Simulation summary

YSc2N3 (space group P-3m1) by mBJ → directional harmonic mean hole mass ⟨1/m_h*⟩⁻¹ 0.397 m₀
Pt3Cd (space group #221) by MACE-MPA-0 (machine-learned potential) → incompressibility 171 GPa
GeHf3O8 (space group #5), applied [001]–[010] shear of +3.38% by DFT (LDA) (remark: doubtful: it includes the strain energy of another functional's geometry) → elastic strain energy 2.098 meV/atom
MgZn3Te4 (space group #156), at the lattice parameters of CdZn3Te4 by DFT-PBEsol → directional harmonic mean hole mass ⟨1/m_h*⟩⁻¹ 0.226 m₀
KTaO3 (space group Cmcm) by DFT-PBE (remark: without LO-TO splitting) → highest optical phonon frequency at Γ 875 cm-1; vs expt.: KTaO3 (phase not stated): highest zone-centre phonon 837 cm⁻¹ (12 K, LO4 mode, infrared)
Zn2STe (space group #156) by SevenNet-0 (machine-learned potential) → stiffness matrix element C44 11.62 GPa, VRH Poisson's ratio 0.377, longitudinal acoustic velocity (polycrystalline average) 3.783 km s⁻¹, polycrystalline transverse sound velocity 1.681 km s⁻¹, Debye temperature (elastic) 193.7 K
InGaPSb (space group Pmm2), +2.4% biaxial strain in the (100) plane by SevenNet-0 (machine-learned potential) → cell volume per atom 28.7 Å³ per atom
TiCoIr (space group #74) by SevenNet-l3i5 (machine-learned potential) → cell volume per atom 14.1 Å³ per atom